{"compound": "inverse Heusler Mn2CoSi", "method": "DFT-r2SCAN", "volume [Å^3/atom]": 11.2}